Compound & System & Method & Remark & Result \\
\hline
RuO4* → RuO3* + O* on Ru(10-15) precovered with 8.9 O/nm² & 1.35 nm² surface supercell & RPBE//rev-vdW-DF2 & the barrier may be too high, as the path starts above the reactants' lowest state; the layer rearranges into a higher form than its reference, and a lower one may exist; the search may have missed a lower arrangement of the layer; the saddle is mainly another motion than the bond's breaking & energy of the transition state relative to the gas-phase reactant -1.06 eV; energy of the transition state less that on the clean surface, both relative to the gas 3.52 eV \\
a single Al adatom on α-cristobalite SiO2(101) with 4.9 single silanols per nm² & unreacted with the surface & HSE06+D3(BJ)//r²SCAN+rVV10 & the same calculation in r2SCAN+rVV10 missed its lab check & binding energy against the free atom (positive if bound) 0.83 eV \\